Computed values

PbTe2 (space group P-3m1); r2SCAN+rVV10; magnetization M 0.00 μB per atom
La2Mo3O12 (lanthanum(III) molybdate) (space group C2/c); HSE; magnetization M 0.00 μB per atom